First-principles data

Q: What does BLYP give for the (001) face of scheelite-type zirconium germanate (d_slab = 7.9 Å) (remark: doubtful: it includes the strain energy of another functional's geometry)?
A: The surface energy is 0.5 J/m2.

Q: What does DFT-PBEsol give for InGaN2 (space group R-3m)?
A: The volume is 11 Å³/atom.

Task: estimate the DFT (LDA) result for Mo2WSn6 (space group C222).
Answer: mean distance from W to its 10 nearest neighbours 2.927 Å

Task: estimate the PBE+D3(BJ) result for a neutral Mo vacancy (site 3 of 3) in WMo3S4Se4 (space group Pm) (24-atom cell).
Answer: mean outward shift of the defect site's first shell of neighbours -0.035 Å and largest shift of a host atom 0.510 Å